First-principles data

Q: What does r²SCAN ΔSCF on r²SCAN+rVV10 geometries give for a C atom (in C9H24HfN3; bonded to 3 H and C; one of 3 alike) of the adsorbed product of the step O-H* + Hf(NEtMe)4 → O-Hf(NEtMe)3* + HNEtMe on amorphous SiO$_{2}$ bearing 4.1 OH groups per square nanometer (surface coverage 0.69 nm⁻²) (remark: its lab check passed, but had no case like this; one small patch, and a learned potential made the glass; the surface is metastable, as it has a lower form; the product may have lower forms)?
A: The binding energy E$_{b}$ of the carbon 1s level with respect to the vacuum level of the surface without adsorbates (calibrated to one measured line) is 290.27 eV.